Calculated properties

Within r2SCAN+rVV10, the removal of one surface atom as AlF3(g) on hydroxylated α-Al2O3(0001), with 15.3 bridging OH per nm², after adsorbing 4.4 HF per nm² (1.37 nm² cell) (remark: not checked against measurements; a rebuilt layer, which a real surface needn't reach; an upper bound) is found to have a ΔE_rem (minimum over sites found, any ligands supplied by the surface) of 4.85 eV.
Within r2SCAN+rVV10, the removal of one surface atom as HfF4(g) on initially clean m-HfO₂(1̄11) after O → 2 F exchange at 1.5 O sites per nm² (cell area 1.31 nm²) (remark: not checked against measurements; an upper bound) is found to have a ΔE_rem (minimum over sites found, any ligands supplied by the surface) of 8.40 eV.
Within r2SCAN+rVV10, the removal of one surface atom as Ni(g) on nickel (111) surface, bare before adsorption, with 6.4 × 10¹⁴ H atoms/cm² adsorbed (cell area 0.62 nm²) (remark: not checked against measurements; an upper bound) is found to have a ΔE_rem (minimum over sites found, any ligands supplied by the surface) of 6.11 eV.
Within HSE06//r2SCAN+rVV10, the removal of one surface atom as TiCl4(g) on HCl-covered rutile TiO₂(110) (5.2 HCl/nm², initially bare) (cell area 1.15 nm²) (remark: not checked against measurements; a rebuilt layer, which a real surface needn't reach; an upper bound; sensitive to the slab's thickness) is found to have a ΔE_rem (minimum over sites found, any ligands supplied by the surface) of 2.51 eV.
Within RPBE//r2SCAN+rVV10, the removal of one surface atom as CuF(g) on copper (110) surface, bare before adsorption, with 1.4 × 10¹⁴ F atoms/cm² adsorbed (cell area 0.72 nm²) (remark: not checked against measurements; an upper bound) is found to have a ΔE_rem (minimum over sites found, any ligands supplied by the surface) of 3.01 eV.
Within RPBE//r2SCAN+rVV10, the removal of one surface atom as SiCl(g) on Cl-terminated Si(111) (one Cl per top Si atom) with 1.7 Cl per nm² additionally adsorbed (cell area 1.15 nm²) (remark: not checked against measurements; a rebuilt layer, which a real surface needn't reach; an upper bound) is found to have a ΔE_rem (minimum over sites found, any ligands supplied by the surface) of 3.97 eV.
Within rev-vdW-DF2//r2SCAN+rVV10, the removal of one surface atom as CF(g) on initially clean diamond(100)-(2×1) with symmetric dimers after adsorption of 15.8 F atoms per nm² (cell area 1.01 nm²) (remark: not checked against measurements; an upper bound; r2SCAN+rVV10's magnetism here may be an artefact) is found to have a ΔE_rem (minimum over sites found, any ligands supplied by the surface) of 8.46 eV.
Within r2SCAN+rVV10, the removal of one surface atom as H2O(g) on fluorinated monoclinic ZrO2(001), with 7.5 bridging F per nm², after adsorbing 1.9 HF per nm² (1.07 nm² cell) (remark: not checked against measurements; an upper bound) is found to have a ΔE_rem (minimum over sites found, any ligands supplied by the surface) of 1.78 eV.
The removal of one surface atom as Ge(g) on Ge(100)-p(2×2) + 6.3 N/nm², adsorbed on the bare buckled-dimer surface (cell area 1.28 nm²) was studied in r2SCAN+rVV10 (remark: not checked against measurements; a rebuilt layer, which a real surface needn't reach; an upper bound), where its ΔE_rem (minimum over sites found, any ligands supplied by the surface) equals 5.25 eV.
Within rev-vdW-DF2//r2SCAN+rVV10, the removal of one surface atom as AuBr(g) on gold (100) surface, bare before adsorption, with 17.8 × 10¹⁴ Br atoms/cm² adsorbed (cell area 1.34 nm²) (remark: not checked against measurements; a rebuilt layer, which a real surface needn't reach; an upper bound) is found to have a ΔE_rem (minimum over sites found, any ligands supplied by the surface) of 1.72 eV.
Within RPBE//r2SCAN+rVV10, the removal of one surface atom as MoF4(g) on molybdenum (110) surface, bare before adsorption, with 10.7 × 10¹⁴ F atoms/cm² adsorbed (cell area 0.84 nm²) (remark: not checked against measurements; an upper bound) is found to have a ΔE_rem (minimum over sites found, any ligands supplied by the surface) of 4.23 eV.
The removal of one surface atom as InBr3(g) on OH-covered am-InGaZnO₄ in a rearranged geometry, with 6.9 × 10¹⁴ OH/cm² replaced by Br (cell area 1.16 nm²) was studied in RPBE//r2SCAN+rVV10 (remark: not checked against measurements; a rebuilt layer, which a real surface needn't reach; an upper bound; one patch of a glass that a learned potential made), where its ΔE_rem (minimum over sites found, any ligands supplied by the surface) equals 1.64 eV.